First-principles data

[DFT-r2SCAN] GaAlTeO6 (P42nm), (100) surface, ending in 3 O over GaAlTe, from the bulk band edges: electron affinity = 6.16 eV
[DFT-HSE06] (11-1) Al1 Cu1 S1 Te1 surface (#9), terminated by Cu over S, from the bulk band edges: electron affinity = 3.20 eV
[DFT-HSE06] (10-1) Ga4 Nb1 O8 surface (#12), terminated by O over Ga, O and Ga, from the bulk band edges: electron affinity = 3.36 eV
[r2SCAN+U] (10-2) Ag2 Mn1 O8 Sr1 V2 surface (#15), terminated by O over O, O and V, from the bulk band edges: electron affinity = 3.88 eV
[DFT-HSE06] (010) Ca1 O6 Pb2 U1 surface (#14), terminated by O over O, from the bulk band edges: electron affinity = 3.09 eV
[DFT-r2SCAN] (111) monoclinic silver(II) oxide surface, terminated by O over 2 Ag, from the bulk band edges: electron affinity = 5.79 eV
[DFT-HSE06] (0001) antimony selenide surface (#167), terminated by Sb over 3 Se, from the bulk band edges: electron affinity = 3.64 eV; vs observed: Sb2Se3 (Pnma): electron affinity 4.15 eV
[DFT-HSE06] (01-12) As2 Eu3 S8 surface (#167), terminated by 2 S over Eu, from the bulk band edges: electron affinity = 3.45 eV
[DFT-HSE06] (20-1) Ag3 P11 surface (#8), terminated by Ag over P, from the bulk band edges: electron affinity = 3.80 eV
[DFT-r2SCAN] (001) As2 Cu1 O7 Sc1 surface (#5), terminated by half a plane of O over As, from the bulk band edges: electron affinity = 5.89 eV
[DFT-r2SCAN] Rb8ZrMo6O24 (C2/m), (11-1) surface, ending in half a plane of O over O, from the bulk band edges: electron affinity = 1.76 eV
[DFT-HSE06] (11-20) In1 O6 Sb1 Zn2 surface (#146), terminated by O over 2 O, from the bulk band edges: electron affinity = 5.33 eV
[DFT-r2SCAN] (10-11) O2 Rb1 Sc1 surface (#166), terminated by half a plane of Rb over O, from the bulk band edges: electron affinity = -1.44 eV
[r2SCAN+U+rVV10] (100) chromium(II) bromide surface (#12), terminated by Br over Cr, from the bulk band edges: electron affinity = 4.39 eV
[DFT-HSE06] (01-11) Ba3 Hf2 O9 Ti1 surface (#164), terminated by Hf2TiO6 over Ba3O3, from the bulk band edges: electron affinity = 2.65 eV
[DFT-HSE06] (110) ordered CuAlTe1.5S0.5 surface (#5), terminated by Cu over Te, from the bulk band edges: electron affinity = 3.37 eV
[DFT-HSE06] (10-10) Bi1 Ni1 O6 Te1 surface (#163), terminated by Ni (out of NiTe) over 2 O, 2 O, Te (out of NiTe) and Bi2O4, from the bulk band edges: electron affinity = 5.47 eV
[DFT-r2SCAN] CdZnS2 (I-42d), (102) surface, ending in S over Cd2Zn2S2, from the bulk band edges: electron affinity = 4.32 eV
[DFT-r2SCAN] (001) La2 O5 Se2 Zr2 surface (#139), terminated by Se over La, from the bulk band edges: electron affinity = 3.85 eV
[DFT-r2SCAN] (100) Cu2 O5 Sc2 surface (#33), terminated by O over Cu, Sc and O, from the bulk band edges: electron affinity = 4.44 eV
[DFT-HSE06] (11-1) ordered CdGeAs0.5P1.5 surface (#5), terminated by CdP over Ge, from the bulk band edges: electron affinity = 4.04 eV
[r2SCAN+rVV10] IOF3 (P212121), (010) surface, ending in F over F, I and O, from the bulk band edges: electron affinity = 4.34 eV
[DFT-HSE06] LaYSe3 (Pnma), (101) surface, ending in La (out of LaSe2) over 2 Se (out of LaSe2) and Se, from the bulk band edges: electron affinity = 3.60 eV
[r2SCAN+rVV10] (21-30) wurtzite cadmium sulfide surface, terminated by CdS over CdS, from the bulk band edges: electron affinity = 4.71 eV; vs observed: CdS (P63mc): electron affinity 4.5 eV (approximate value)